First-principles data

Calculations on Na3Sc2AlSe6 (C2/m) with HSE06 yield a calculated band gap of 2.15 eV.

Calculations on Zr4Fe4Ge7 (I4/mmm) with r2SCAN yield a calculated band gap of 0.00 eV.

Calculations on CsRb3Ag2As2 (Pm) with HSE06 yield a calculated band gap of 1.66 eV.

With HSE06, we obtain for Ce3NbO7 (Cmcm) a calculated band gap of 2.06 eV.

With HSE06, we obtain for Y6MnBr10 (P-1) a calculated band gap of 0.53 eV.

Calculations on Y3PdSn3Ge2 (P-62m) with r2SCAN yield a calculated band gap of 0.00 eV.

Calculations on Sr2NiZn2 (C2/m) with r2SCAN yield a calculated band gap of 0.00 eV.

With HSE06, we obtain for Rb3MgCl5 (I4/mcm) a calculated band gap of 5.86 eV.

With r2SCAN, we obtain for CmBS3 (Pna21) a calculated band gap of 2.42 eV.

Calculations on Pd4Ag3Au4 (Immm) with r2SCAN yield a calculated band gap of 0.00 eV.

With HSE06, we obtain for Tl3U2PuTe6 (C2/m) a calculated band gap of 1.05 eV.

With GW (G0W0@r²SCAN), we obtain for ZnGaPS (R3m) a calculated band gap of 3.03 eV.

With HSE06, we obtain for Na3Tl3FeBr8 (C2/m) a calculated band gap of 3.51 eV.

Calculations on LiYAuAl (F-43m) with HSE06 yield a calculated band gap of 0.41 eV.

With HSE06, we obtain for Rb2ZnNp2S6 (C2/m) a calculated band gap of 2.46 eV.

With HSE06, we obtain for KZnPuCl6 (P-31c) a calculated band gap of 3.60 eV.

Calculations on CmSiS3 (P21/c) with r2SCAN yield a calculated band gap of 2.05 eV.

Calculations on K2Cu5Te5 (Cmcm) with r²SCAN+rVV10 yield a calculated band gap of 0.00 eV.

With r²SCAN+U+rVV10, we obtain for TlCaFeBr5 (C2/c) a calculated band gap of 2.83 eV.

With HSE06, we obtain for Cs2MnTe3 (Cmcm) a calculated band gap of 0.00 eV.

With r2SCAN, we obtain for MgNb4S8 (P63/mmc) a calculated band gap of 0.00 eV.

With r2SCAN, we obtain for Ti4Mn2Zn3C3 (C2/c) a calculated band gap of 0.00 eV.

With HSE06, we obtain for MnCr2GeSe6 (R3) a calculated band gap of 0.81 eV.

With r²SCAN+U, we obtain for RaCrF6 (C2/m) a calculated band gap of 1.10 eV.

Calculations on BaCoZnP (P4/nmm) with r²SCAN+rVV10 yield a calculated band gap of 0.00 eV.

With r2SCAN, we obtain for Ba3Ni(CN)3 (P63/m) a calculated band gap of 0.00 eV.

Calculations on Ni3PtCu3 (P63/m) with r2SCAN yield a calculated band gap of 0.00 eV.

With HSE06, we obtain for SrCaZr8(PO4)12 (P-1) a calculated band gap of 6.30 eV.

With r2SCAN, we obtain for Y4Mg3Pt2 (P2/m) a calculated band gap of 0.00 eV.

With HSE06, we obtain for BaSr2Te3 (P-3m1) a calculated band gap of 2.34 eV.

Calculations on Cs2NaTlAs2 (Ibam) with HSE06 yield a calculated band gap of 1.11 eV.

Calculations on SmZrF7 (P21) with HSE06 (remark: 4f levels left out) yield a calculated band gap of 8.45 eV.